DFT results

With DFT-PBEsol, we obtain for WCo2Ni (space group P4/mmm) an incompressibility of 297 GPa.